At the PET-MAD-S 1.6 (machine-learned potential) level, Ti₆AlSn in #187 (m/n superlattice, m = 1, n = 1) shows an energy of formation of -0.32 eV/atom.

According to PBEsol, Zr2CoNiGe2 in P21/c (2 + 2 superlattice) has an energy of formation of -0.82 eV/atom.